Compound  Space group  Functional  Remark  Highest magnetic moment on any atom [Bohr magnetons]  μ_0M_s [T]  Unsigned degree of spin polarisation at EF [%]  Energy of the lowest non-ferromagnetic order relative to the ferromagnetic state [meV per magnetic atom]
GdZr4C5  P4/nmm  r2SCAN meta-GGA  the magnetic order is undecided  6.89  0.60  7  1
Fe6ZnGa  R-3m  r2SCAN meta-GGA  -  2.88  1.88  55  113